formula & case & method & remark & result \\
\hline
α-SiO2 (cristobalite) (101) functionalized with 4.9 NH2 groups per nm² & etch step (*O)3SiF + HCl(g) → (*O)2SiClF + *OH (HCl breaking the Si-O back bond), 1.63 nm² cell & r²SCAN+rVV10 & the surface is metastable, as it has a lower form & final-state length of the newly formed Si–Cl bond 2.04 Å; final-state length of the newly formed O–H bond 0.97 Å \\
dimerized Si0.5Ge0.5(100) with OH at the Si end and H at the Ge end of each dimer, on alternating sides of the row & etch step (*Ge)(*GeH)(*Si)Si(OH) + HCl(g) → (*GeH)(*Si)SiCl(OH) + *GeH (HCl breaking the Si-Ge back bond), at the Si that starts bonded to O at 1.66, Si at 2.36, Ge at 2.39 and Ge at 2.47 Å, whose 2.39 Å bond breaks, 1.22 nm² cell & r²SCAN+rVV10 & one random arrangement of the alloy & final-state length of the newly formed Si–Cl bond 2.09 Å; final-state length of the newly formed Ge–H bond 1.54 Å \\
Si(100)-(2×1), with one F on each dimer atom & etch step Cl(g) → Cl (on the site's own Si), with the surface's Si-Si parted (the first reaction of Cl• near the Si-Si dimer bond of (*Si)2(*SiF)SiF), 1.18 nm² cell & r²SCAN+rVV10 & the path was followed in a higher electronic state & product-state length of the new Si-Cl bond 2.07 Å \\